Calculated properties

[r2SCAN] amorphous InGaZnO4 cooled from the melt at 3 K/ps, In atom (bonded to 5 O; to 6 O without the defect; 2.52 Å from the defect) at an O vacancy (charge +2; the missing O was bonded to 2 In and 2 Ga; nearest metals Ga at 2.0 Å, Ga at 2.3 Å, In at 2.5 Å, In at 2.5 Å and Ga at 3.0 Å) (remark: such values missed their lab check, which had only other elements; a learned potential made the glass): C_Q (e²qQ/h) of ¹¹⁵In = 93 MHz, asymmetry parameter of the nuclear quadrupole interaction = 0.61
[r2SCAN] In2O3 in the amorphous state, In atom (bonded to 5 O; 3.99 Å from the defect) at an O vacancy holding one H (charge -1; as H on metal; the missing O was bonded to 3 In; nearest metals In at 1.4 Å, In at 1.9 Å, In at 2.3 Å, In at 3.1 Å and In at 3.8 Å) (remark: such values missed their lab check, which had only other elements; a learned potential made the glass; metals trap two of the electrons, and in HSE06 such forms are almost never as stable as charge +1): C_Q (e²qQ/h) of ¹¹⁵In = 315 MHz, asymmetry parameter of the nuclear quadrupole interaction = 0.07
[r2SCAN] amorphous In-Ga-Zn oxide (In:Ga:Zn = 10:1:1), In atom (bonded to 6 O; 2.89 Å from the defect) at interstitial H (charge +1; as a hydroxyl; nearest metals In at 2.5 Å, In at 2.7 Å, Ga at 2.7 Å, In at 2.8 Å and In at 2.9 Å) (remark: such values missed their lab check, which had only other elements; a learned potential made the glass; includes a lasting rearrangement of the glass; the sign means little, as η is near 1): C_Q (e²qQ/h) of ¹¹⁵In = 131 MHz, asymmetry parameter of the nuclear quadrupole interaction = 0.92
[HSE06 on r²SCAN geometries] amorphous multicomponent oxide with In, Ga and Zn cations in a mole ratio of 3:1:1, In atom (bonded to 6 O; 2.73 Å from the defect) at interstitial H (charge -1; as a hydroxyl; nearest metals In at 2.5 Å, Zn at 2.7 Å, In at 2.7 Å, In at 2.8 Å and In at 3.1 Å) (remark: such values missed their lab check, which had only other elements; a learned potential made the glass; it may ionize in a larger cell; metals trap two of the electrons, and in HSE06 such forms are almost never as stable as charge +1; includes a lasting rearrangement of the glass): C_Q (e²qQ/h) of ¹¹⁵In = -291 MHz